Simulation summary

- Sc4Te5Se (C2/m): r²SCAN+rVV10 (remark: without LO-TO splitting) top optical phonon 273 cm-1
- RhNiP (P4/nmm): r2SCAN (remark: without LO-TO splitting) top optical phonon 475 cm-1
- aluminogermanate sodalite Al3Na4Ge3O12Br: r2SCAN (remark: without LO-TO splitting) top optical phonon 955 cm-1
- MnGa2 (P4/mmm): r2SCAN (remark: without LO-TO splitting) top optical phonon 296 cm-1
- Co2CdF6 (P-31m): r²SCAN+U (remark: without LO-TO splitting) top optical phonon 478 cm-1
- TiRb2Si6O15 (Cc): r2SCAN (remark: without LO-TO splitting) top optical phonon 1237 cm-1
- Li3Ga(BO3)2 (P-1): r2SCAN (remark: without LO-TO splitting) top optical phonon 1416 cm-1
- PbS2 (I4/mcm): r2SCAN (remark: without LO-TO splitting) top optical phonon 497 cm-1
- TiGeO4 (P21/c): r2SCAN (remark: without LO-TO splitting) top optical phonon 822 cm-1
- RhNiBiO6 (P42nm): r²SCAN+U (remark: without LO-TO splitting) top optical phonon 695 cm-1
- C10H24CdCl2N4S2 (P-1): r²SCAN+rVV10 (remark: without LO-TO splitting) top optical phonon 3361 cm-1
- ordered Ba1.5Sr0.5PN3 (P-3m1): r2SCAN (remark: has imaginary modes; without LO-TO splitting) top optical phonon 1089 cm-1
- 1T-HfTe2: r²SCAN+rVV10 (remark: without LO-TO splitting) top optical phonon 181 cm-1
- MnCa3N3 (P63/m): r²SCAN+U (remark: without LO-TO splitting) top optical phonon 716 cm-1
- In5Cl9 (R-3c): r²SCAN+rVV10 (remark: has imaginary modes; without LO-TO splitting) top optical phonon 309 cm-1
- Ba2MnO6H6 (P21/c): r²SCAN+U (remark: without LO-TO splitting) top optical phonon 3716 cm-1
- HgK4Sb2 (R-3m): r²SCAN+rVV10 (remark: without LO-TO splitting) top optical phonon 192 cm-1
- Ti2NiMgO6 (R3): r²SCAN+U (remark: without LO-TO splitting) top optical phonon 710 cm-1
- Sr2GaSiP (P21/m): r²SCAN+rVV10 (remark: without LO-TO splitting) top optical phonon 379 cm-1
- Sr6ZrO8 (Fm-3m): r2SCAN (remark: without LO-TO splitting) top optical phonon 571 cm-1
- Co5NiO12 (P-1): r²SCAN+U+rVV10 (remark: without LO-TO splitting) top optical phonon 643 cm-1
- InMg2AgSe4 (I-42m): r²SCAN+rVV10 (remark: without LO-TO splitting) top optical phonon 285 cm-1
- Ga6Fe6Sc (Immm): r2SCAN (remark: without LO-TO splitting) top optical phonon 312 cm-1
- W2DyLiO8 (P2/c): r2SCAN (remark: has imaginary modes; without LO-TO splitting) top optical phonon 922 cm-1